Computed values

In4NAs3 (space group Amm2), (001) biaxial strain, ε = -2.25% by MS2 -> mean density of states in a window of roughly ±0.2 eV centred on E_F 0.130 states/eV per atom
Rb2MnSnS4 (space group I-42m) by TASK -> largest on-site spin moment 4.531 μ_B
TaTiSi2As2 (space group P4mm) by DFT-PBEsol -> incompressibility 155 GPa
Rh4Sn3Pb5 (space group P-43m) by LAK -> cell volume per atom 24.9 Å3/atom